Computed values

the reaction NHN* → NH* + N* on W(110)
functional: harmonic transition-state theory on r²SCAN+rVV10//rev-vdW-DF2
remark: the same calculation in rev-vdW-DF2 missed its lab check on barriers
log10 of the forward rate constant in s⁻¹ (200 °C): 11.5
log10 of the forward rate constant in s⁻¹ (300 °C): 11.8
log10 of the forward rate constant in s⁻¹ (400 °C): 12.0
log10 of the backward rate constant in s⁻¹ (300 °C, per site at unit coverages): -10.7

the reaction COOH* → CO2* + H* on Ni/Si-terminated NiSi(010) (axes b < a < c)
functional: harmonic transition-state theory on optB88-vdW//rev-vdW-DF2
remark: the same calculation in rev-vdW-DF2 missed its lab check on barriers
log10 of the forward rate constant in s⁻¹ (200 °C): 8.8
log10 of the forward rate constant in s⁻¹ (300 °C): 9.5
log10 of the forward rate constant in s⁻¹ (400 °C): 10.0
log10 of the backward rate constant in s⁻¹ (300 °C, per site at unit coverages): 3.2

formation of Al(CH3CH(CH2)CH3)(Cp)* and CH3CH(CH2)CH3* from Al(CH3CH(CH2)CH3)2(Cp)* on IrAl(110) terminated by both Al and Ir atoms
functional: harmonic transition-state theory on RPBE//rev-vdW-DF2
log10 of the forward rate constant in s⁻¹ (200 °C): 9.9
log10 of the forward rate constant in s⁻¹ (300 °C): 10.4
log10 of the forward rate constant in s⁻¹ (400 °C): 10.8
log10 of the backward rate constant in s⁻¹ (300 °C, per site at unit coverages): 3.7
log10 of the reaction probability per collision from the gas (300 °C): -4.5

surface reaction Ta(NH3)I2(a) → Ta(NH2)I2(a) + H(a) on the N termination of ε-TaN(10-11)
functional: harmonic transition-state theory on optB88-vdW//rev-vdW-DF2
remark: the same calculation in rev-vdW-DF2 missed its lab check on barriers; the barrier may be too low, as DFT didn't follow the whole path; the barrier may be far too high, as the path may not begin at the reactant's lowest pose
log10 of the forward rate constant in s⁻¹ (200 °C): 1.1
log10 of the forward rate constant in s⁻¹ (300 °C): 3.0
log10 of the forward rate constant in s⁻¹ (400 °C): 4.3
log10 of the backward rate constant in s⁻¹ (300 °C, per site at unit coverages): -6.9